{"formula": "Na2RhF6", "sg": "P42/mnm", "xc": "HSE06 hybrid DFT", "sizes of the largest moments within atomic spheres (Rh) [μB]": 0.62}
{"formula": "TiBr2Cl", "sg": "Amm2, no. 38", "xc": "HSE06 hybrid DFT", "sizes of the largest moments within atomic spheres (Ti) [μB]": 0.74}